Simulation summary

Task: estimate the LDA (VWN) result for the europium zinc silicide EuZnSi in #71.
Answer: net magnetic moment 2.32 μB per atom

Q: What does PBE+D3(BJ) give for the hafnium zirconium selenide Hf3ZrSe8 in #12 (biaxial ε_∥ = -2%, (100) plane)?
A: The volume is 23.5 Å³ per atom.

Q: What does GGA-PBEsol give for HfSiC2 in P63mc?
A: The lowest optical phonon at the zone centre (negative if imaginary) is 45.48 cm⁻¹.

Task: estimate the rVV10 result for Mg4ZrN4 in P-43m (+0.5% biaxial strain in the (001) plane).
Answer: mean electron effective mass 0.38 electron masses

Q: What does GGA-PBE give for Fe2Co4InAl intermetallic in #166?
A: The largest spin moment on one atom is 2.774 μB.

In the lab, CuGaTe2 (chalcopyrite, I-42d) shows a density of 5.99 g/cm³.
Q: What does GGA-PBE give for copper gallium telluride in #166?
A: The density is 7.008 g/cm³, the mean distance to the nearest neighbour is 2.812 Å, the lattice constant a is 4.032 Å, the lattice constant c is 19.62 Å and the mean distance from the Ga site to its 6 nearest neighbours is 2.915 Å.

Task: estimate the r²SCAN+D3(BJ) result for SnPt2S3Se3 in #156.
Answer: hole mass (harmonic mean over directions) 1.178 m_e

When Na2WO4 (Fd-3m) is measured, the formation enthalpy is -2.2828 eV/atom (cubic, 298 K).
Q: What does GGA-PBEsol give for Na2WO4 in Fd-3m (remark: doubtful: it includes the strain energy of another functional's geometry)?
A: The formation energy is -2.17 eV per atom.

Q: What does GGA-PBEsol give for cubic rubidium hexaiodoplatinate (biaxial ε_∥ = -3%, (001) plane) (remark: doubtful: the smearing may have much effect on the result; without LO-TO splitting)?
A: The highest zone-center phonon frequency is 185 cm⁻¹.

Task: estimate the PBE+U result for the sodium nickel zirconium fluoride NaNiZrF7 in #63.
Answer: largest spin moment on one atom 1.860 μB

Q: What does r²SCAN+rVV10 give for Mg2TiSiO6 in #146 (external pressure of 9 GPa)?
A: The volume is 9.0 Å³ per atom.

Task: estimate the r²SCAN result for Ta2NbWRu4 intermetallic in #99 (external pressure of 8 GPa).
Answer: change in volume -2.885 %